First-principles data

Task: estimate the r2SCAN+rVV10 result for C₁₀H₁₂AgF₄N₂NbO₃ (space group Cmme, no. 67).
Answer: n(F 2p) per atom summed over filled states 5.5 and centre of gravity of the occupied F 2p states with respect to the top of the valence band -4.92 eV

Q: What does r²SCAN give for Ni3Ti-type ZrPd₃?
A: The elastic constant C11 is 314 GPa, the elastic constant C12 is 130 GPa, the elastic constant C13 is 120 GPa, the elastic constant C33 is 319 GPa and the elastic constant C44 is 72.5 GPa.